Task: estimate the ωB97M-V//ωB97X-D3(BJ) result for the gas-phase abstraction Mo((CH3)3CN)2(N(CH3)2)2 + OH → Mo(CH3C(CH2)(CH3)N)((CH3)3CN)(N(CH3)2)2 + H2O (remark: this method missed its lab check on transition metals' reaction enthalpies; a species has a lower, rearranged form).
Answer: reaction enthalpy at 298 K -59.5 kJ/mol, Gibbs energy of reaction at 100 °C and 1 bar -66.7 kJ/mol, Gibbs energy of reaction at 200 °C and 1 bar -68.9 kJ/mol, Gibbs energy of reaction at 300 °C and 1 bar -71.1 kJ/mol and Gibbs energy of reaction at 400 °C and 1 bar -73.4 kJ/mol

Q: What does ωB97M-V//ωB97X-D3(BJ) give for the gas-phase oxygen transfer WCp2 + N2O → WOCp2 + N2 (remark: this method missed its lab check on transition metals' reaction enthalpies; strong spin-orbit coupling is left out)?
A: The reaction enthalpy at 298 K is -426.1 kJ/mol, the Gibbs energy of reaction at 100 °C and 1 bar is -423.8 kJ/mol, the Gibbs energy of reaction at 200 °C and 1 bar is -423.6 kJ/mol, the Gibbs energy of reaction at 300 °C and 1 bar is -423.5 kJ/mol and the Gibbs energy of reaction at 400 °C and 1 bar is -423.4 kJ/mol.

Task: estimate the PW6B95-D3(BJ)//ωB97X-D3(BJ) result for the gas-phase abstraction Nb(N(CH<sub>3</sub>)<sub>2</sub>)5 + H → Nb(CH<sub>3</sub>NCH<sub>2</sub>)(N(CH<sub>3</sub>)<sub>2</sub>)4 + H<sub>2</sub> (remark: the same calculation in ωB97M-V missed its lab check on transition metals' reaction enthalpies).
Answer: reaction enthalpy at 298 K -110.6 kJ/mol

Task: estimate the PBE0-D3(BJ)//ωB97X-D3(BJ) result for the gas-phase protolysis Ir(acac)(CO)2 + (CH3)3CNH2 → Ir((CH3)3CNH)(CO)2 + Hacac (Hacac: acetylacetone (enol), acac: acetylacetonate) (remark: the same calculation in ωB97M-V missed its lab check on transition metals' reaction enthalpies).
Answer: reaction enthalpy at 298 K 114.0 kJ/mol

Q: What does PW6B95-D3(BJ)//ωB97X-D3(BJ) give for the gas-phase ligand exchange Co(CH2CHCH2)(CO)3 + SiH2I2 → CoI(CO)3 + SiH2ICH2CHCH2 (remark: not checked against measurements)?
A: The reaction enthalpy at 298 K is -31.4 kJ/mol.

Q: What does r²SCAN-D4//ωB97X-D3(BJ) give for the gas-phase ligand exchange InCl3 + Si(CH3)3(N(CH3)2) → In(N(CH3)2)Cl2 + SiCl(CH3)3 (remark: not checked against measurements)?
A: The reaction enthalpy at 298 K is 28.2 kJ/mol.

Task: estimate the ωB97M-V//ωB97X-D3(BJ) result for the homogeneous gas reaction GeCl<sub>4</sub> + SiHCl → GeCl<sub>3</sub>SiHCl<sub>2</sub> (bond insertion).
Answer: reaction enthalpy at 298 K -228.3 kJ/mol, Gibbs energy of reaction at 100 °C and 1 bar -170.8 kJ/mol, Gibbs energy of reaction at 200 °C and 1 bar -154.3 kJ/mol, Gibbs energy of reaction at 300 °C and 1 bar -137.8 kJ/mol and Gibbs energy of reaction at 400 °C and 1 bar -121.3 kJ/mol

Task: estimate the PW6B95-D3(BJ)//ωB97X-D3(BJ) result for the gas-phase ligand-exchange reaction Al(CH<sub>3</sub>)<sub>2</sub>Cl + BCl<sub>3</sub> → Al(CH<sub>3</sub>)Cl<sub>2</sub> + BCl<sub>2</sub>CH<sub>3</sub> (remark: not checked against measurements).
Answer: reaction enthalpy at 298 K -95.4 kJ/mol

Task: estimate the r²SCAN-D4//ωB97X-D3(BJ) result for the gas-phase conversion of Si(CH<sub>3</sub>)<sub>2</sub>(NH<sub>2</sub>)<sub>2</sub> to Si(CH<sub>3</sub>)(NH<sub>2</sub>)<sub>3</sub> via protonolysis by NH<sub>3</sub> with release of CH<sub>4</sub>.
Answer: reaction enthalpy at 298 K -70.7 kJ/mol

Task: estimate the ωB97M-V//ωB97X-D3(BJ) result for the gas-phase ligand-exchange reaction TaI<sub>5</sub> + SiH(CH<sub>3</sub>)<sub>3</sub> → TaHI<sub>4</sub> + SiI(CH<sub>3</sub>)<sub>3</sub> (remark: not checked against measurements).
Answer: reaction enthalpy at 298 K -12.2 kJ/mol, Gibbs energy of reaction at 100 °C and 1 bar -17.7 kJ/mol, Gibbs energy of reaction at 200 °C and 1 bar -19.6 kJ/mol, Gibbs energy of reaction at 300 °C and 1 bar -21.6 kJ/mol and Gibbs energy of reaction at 400 °C and 1 bar -23.6 kJ/mol

Task: estimate the r²SCAN-D4//ωB97X-D3(BJ) result for the gas-phase protolysis TiBr3I + HI → TiBr2I2 + HBr (remark: the same calculation in ωB97M-V missed its lab check on transition metals' reaction enthalpies).
Answer: reaction enthalpy at 298 K 11.1 kJ/mol

Q: What does PW6B95-D3(BJ)//ωB97X-D3(BJ) give for the gas-phase protolysis WH2Cp2 + PH3 → WH(PH2)Cp2 + H2 (remark: the same calculation in ωB97M-V missed its lab check on transition metals' reaction enthalpies)?
A: The reaction enthalpy at 298 K is -5.4 kJ/mol.

Q: What does r²SCAN-D4//ωB97X-D3(BJ) give for the gas-phase ligand-exchange reaction ZrCl<sub>4</sub> + In(CH<sub>3</sub>)<sub>3</sub> → Zr(CH<sub>3</sub>)Cl<sub>3</sub> + In(CH<sub>3</sub>)<sub>2</sub>Cl (remark: not checked against measurements)?
A: The reaction enthalpy at 298 K is 21.0 kJ/mol.

Q: What does PW6B95-D3(BJ)//ωB97X-D3(BJ) give for the gas-phase reaction HfCp2Cl2 + Si(NH2)4 → Hf(NH2)Cp2Cl + SiCl(NH2)3 (second reactant: a molecular model of an amino group; surface modeled: silicon nitride) (remark: not checked against measurements)?
A: The reaction enthalpy at 298 K is 54.7 kJ/mol.

Q: What does r²SCAN-D4//ωB97X-D3(BJ) give for the gas-phase ligand-exchange reaction WO(CH<sub>3</sub>)<sub>3</sub>F + Al(CH<sub>3</sub>)<sub>3</sub> → WO(CH<sub>3</sub>)<sub>4</sub> + Al(CH<sub>3</sub>)<sub>2</sub>F (remark: not checked against measurements)?
A: The reaction enthalpy at 298 K is 10.6 kJ/mol.

Task: estimate the ωB97M-V//ωB97X-D3(BJ) result for the gas-phase ligand exchange SiH3OCH3 + BH3 → SiH4 + BH2OCH3 (remark: not checked against measurements).
Answer: reaction enthalpy at 298 K -71.8 kJ/mol, Gibbs energy of reaction at 100 °C and 1 bar -67.6 kJ/mol, Gibbs energy of reaction at 200 °C and 1 bar -66.5 kJ/mol, Gibbs energy of reaction at 300 °C and 1 bar -65.3 kJ/mol and Gibbs energy of reaction at 400 °C and 1 bar -64.2 kJ/mol